DFT results

[r2SCAN+rVV10 shifted to the HSE06 gap] YI2 [R3m, rhombohedral]: n_∞ = 2.74, ion-clamped dielectric constant = 7.48, real refractive index (589 nm) = 2.92, birefringence in the long-wavelength limit = 0.617, birefringence at 589 nm = 1.271, direct-transition absorption onset at α = 1 × 10⁴ cm⁻¹ = 0.95 eV
[r2SCAN shifted to the HSE06 gap] CuMgP2O7 [P-1, triclinic]: n_∞ = 1.65, ion-clamped dielectric constant = 2.71, real refractive index (589 nm) = 1.66, birefringence in the long-wavelength limit = 0.090, birefringence at 589 nm = 0.105, Abbe number V_d = 45